ordered Ta0.5Nb0.5Se4 (P422), (1 0 0) surface, 5.9 Å film
functional: DFT (PBEsol)
work function: 4.5 eV

Mo (Im-3m), (001) surface, 6.3 Å film
functional: optB88-vdW
work function: 4.1 eV
observed: work function = 4.5 eV (single crystal, (001) face, thermionic emission)

GeSSe (P2/m), two-dimensional crystal, 2 layers
functional: PBE+D3
work function: 5.5 eV

vacancy-ordered double perovskite Rb2WCl6 (Fm-3m), (111) surface, 5.7 Å film
functional: DFT (PBEsol)
work function: 4.0 eV

δ-WN, (11-20) surface, 10.0 Å film
functional: DFT (r2SCAN)
work function: 4.5 eV
observed: WN (phase not stated): work function = 5 eV (capacitor top electrode material)

ordered PtGe0.5Si0.5, thin (100)-oriented layer, about 7 Å thick (on the ordered crystal's own axes), with Pb for the outermost Ge
functional: DFT (PBE)
work function: 4.3 eV

Pb3Si2C3, neutral Pb vacancy (next to 3 C) in a sheet, 32-atom cell
functional: DFT (PBE)
remark: doubtful
work function: 3.9 eV

PbSiGe2 (Cm), (0 1 0) surface, 6.3 Å film
functional: DFT-LDA
work function: 4.4 eV

alpha-Ta2C (P-3m1), (11-20) surface, 7.7 Å film
functional: DFT (PBE)
work function: 3.6 eV

C, two-dimensional crystal
functional: r2SCAN+rVV10
work function: 4.3 eV

MnSb (P63/mmc), (11-20) surface, 4.0 Å film
functional: DFT (PBEsol)
work function: 4.5 eV

La3Sc (P63/mmc), (0001) surface, 11.3 Å film
functional: DFT (PBE)
work function: 3.4 eV